Computed values

Ca3Al2O6 (space group I4/mmm)
functional: a calculation of effective masses (r²SCAN on HSE06's structure, without spin-orbit coupling)
conduction-band density of states effective mass: 0.73 mₑ
valence-band DOS effective mass: 2.17 mₑ
average effective mass of holes: 1.07 mₑ
smallest vertical gap to the next band up among states near the conduction band edge: 0.99 eV
m*e along the lightest axis: 0.59 mₑ
effective electron mass mn* in the direction of largest mass: 1.25 mₑ

hexagonal SrAg2Al3 (space group P6/mmm), (10-10) facet
functional: RPBE
energy of adsorption of COOH (GGA-RPBE): -1.33 eV
energy of adsorption of HCOO (GGA-RPBE): -2.58 eV
COOH adsorption energy minus HCOO adsorption energy using the RPBE functional: 1.252 eV

triclinic CrIr7N16 (space group P1)
functional: r2SCAN
net magnetic moment μ: 0.00 μB per atom

SrAg2In2 (space group Pnma), (302) surface
functional: r2SCAN
vacuum work function: 3.67 eV

triclinic Ag2CuAsO4 (space group P1), C(i) center
functional: r²SCAN, against HSE06's band edges
donor ionisation energy (EC − ED): 0.51 eV
depth of the defect's deepest level from the nearer band edge: 0.51 eV

rhombohedral Tm6ReO12 (space group R-3)
functional: r2SCAN
bulk modulus: 169 GPa

tetragonal Ba24OsV7O40 (space group I-4m2)
functional: r²SCAN+U
remark: the magnetic order is undecided
largest atomic magnetic moment: 0.72 μ_B
magnetization: 0.06 T
energy gain of the FM state over the most stable alternative spin configuration: 0.0 meV per magnetic atom

Bi12In3CrO28 (space group P1)
functional: r2SCAN
bulk modulus: 75 GPa

rhombohedral YBiO3 (space group R3c), V(Y) center
functional: r²SCAN, against HSE06's band edges
donor ionisation energy (EC − ED): 3.28 eV
acceptor ionization energy: 1.03 eV

hexagonal Zr6CoGa2 (space group P-62m), compare: mixture
functional: RPBE against the same mixture relaxed again
energy above the competing-phase mixture (RPBE): -30 meV atom⁻¹

rhombohedral Cu6Au (space group R-3m), (10-17) facet
functional: the study of adsorption in HSE06+D4 (starting from r²SCAN's structures)
energy of adsorption of hydrogen from D4-corrected HSE06: -0.32 eV
energy of adsorption of sulfur from D4-corrected HSE06: -1.78 eV
hydrogen adsorption energy minus sulfur adsorption energy using HSE06 with the D4 dispersion correction: 1.46 eV

orthorhombic MgHg2Se3 (space group Imm2)
functional: evGW0 from r²SCAN
minimum direct band gap (evGW0): 1.16 eV

monoclinic Sr23PdNb4O32 (space group Cm), (010) facet
functional: r2SCAN
specific surface energy: 0.67 J/m^2

hexagonal Ni3GaSn2 (space group P6/mmm), (20-21) facet, NM calculation
functional: r2SCAN
vacuum work function: 4.65 eV

tetragonal MgZnSn2As4 (space group I-4)
functional: an optimally tuned hybrid (PBE-based, with a spin-orbit correction)
offset of the lowest direct gap above the band gap, calculated with the optimally tuned hybrid: 0.00 eV

tetragonal Mn4Ni15Sb (space group P4/mmm), (001) facet
functional: r2SCAN
specific surface energy: 1.59 J/m^2